At the rev-vdW-DF2 level, Mo(N(CH3)2)4 adsorbed on Mo(321) precovered with 5.4 Si per nm² (1.67 nm² cell) (remark: this method missed its lab check on clean surfaces; an adsorbed state may be short-lived; the clean surface was searched harder than the layer; it binds differently on the clean surface) shows a change in adsorption energy from the clean surface (positive if weaker) of 3.04 eV.